Computed values

compound  symmetry  system  functional  remark  migration energy E_m of Cu_i along the easiest route [eV]
BaO6W2  No. 12  ion: Cu, by: interstitial, directions: 1  r²SCAN (on a learned potential's structures, which DFT didn't relax again where its forces were small, with any size correction from that potential's own relaxations)  here with no correction for the supercell's size  0.372